Computed values

## interstitial H in amorphous In-Ga-Zn oxide (In:Ga:Zn = 1:4:1), 174-atom sample no. 8
HISS results
remark: a learned potential made the glass; the activation energy is too high, to judge by measurements
effective long-range hopping barrier with the deepest site as energy zero, charge +1: 1.58 eV

## O-vacancy defect in a-In-Ga-Zn-O of metal composition In:Ga:Zn = 1:1:4 (atomic), 156-atom sample no. 4
HISS results
remark: a learned potential made the glass; not checked against measurements; corrected for the glass's own relaxation
effective long-range hopping barrier with the deepest site as energy zero, charge +2: 1.59 eV

## H_i defect in amorphous In-Ga-Mg oxide, cation ratio In:Ga:Mg = 1:1:1, 154-atom sample no. 4
HSE06 (relaxed in HSE06) results
remark: a learned potential made the glass; the activation energy is too high, to judge by measurements on In-Ga-Zn oxides
effective long-range hopping barrier with the deepest site as energy zero, charge +1: 1.47 eV

## interstitial H in amorphous In-W oxide (In:W = 14:1), mean over samples
HSE06 (relaxed in HSE06) results
remark: a learned potential made the glass; the activation energy is too high, to judge by measurements on In-Ga-Zn oxides
effective long-range hopping barrier with the deepest site as energy zero, charge +1: 1.31 eV

## O-vacancy defect in an a-Ga-Zn-O film composition of Ga:Zn = 5:1 (atomic), 174-atom sample no. 5
hybrid DFT (HSE06) results
remark: a learned potential made the glass; not checked against measurements; corrected for the glass's own relaxation
effective long-range hopping barrier with the deepest site as energy zero, charge +2: 1.40 eV

## H_i defect in amorphous In-Si-Zn oxide, cation ratio In:Si:Zn = 3:1:2, 145-atom sample no. 4
hybrid DFT (HSE06) results
remark: a learned potential made the glass; the activation energy is too high, to judge by measurements on In-Ga-Zn oxides
effective long-range hopping barrier with the deepest site as energy zero, charge +1: 1.16 eV

## H interstitial in amorphous In-W-O (In:W = 5:1), 165-atom sample no. 6
HSE06 (relaxed in HSE06) results
remark: a learned potential made the glass; the activation energy is too high, to judge by measurements on In-Ga-Zn oxides
effective long-range hopping barrier with the deepest site as energy zero, charge +1: 1.58 eV

## H_i defect in amorphous In-Sn-Zn oxide, cation ratio In:Sn:Zn = 1:1:1, 150-atom sample no. 2
HISS results
remark: a learned potential made the glass; the activation energy is too high, to judge by measurements on In-Ga-Zn oxides
effective long-range hopping barrier with the deepest site as energy zero, charge +1: 1.87 eV

## H_i defect in amorphous In-Al-Zn oxide, cation ratio In:Al:Zn = 3:1:2, 154-atom sample no. 6
HISS results
remark: a learned potential made the glass; the activation energy is too high, to judge by measurements on In-Ga-Zn oxides
effective long-range hopping barrier with the deepest site as energy zero, charge +1: 1.22 eV

## H_i defect in amorphous In-Hf-Zn oxide, cation ratio In:Hf:Zn = 3:1:2, 145-atom sample no. 4
DD-PBE0 results
remark: a learned potential made the glass; the activation energy is too high, to judge by measurements on In-Ga-Zn oxides
effective long-range hopping barrier with the deepest site as energy zero, charge +1: 1.27 eV

## H_i defect in amorphous In-Sn-Zn oxide, cation ratio In:Sn:Zn = 3:1:2, 145-atom sample no. 5
HSE06 (relaxed in HSE06) results
remark: a learned potential made the glass; the activation energy is too high, to judge by measurements on In-Ga-Zn oxides
effective long-range hopping barrier with the deepest site as energy zero, charge +1: 1.24 eV

## H interstitial in amorphous In-Ti-O (In:Ti = 5:1), 155-atom sample no. 1
DFT (r2SCAN) results
remark: a learned potential made the glass; the activation energy is too high, to judge by measurements on In-Ga-Zn oxides
effective long-range hopping barrier with the deepest site as energy zero, charge +1: 1.36 eV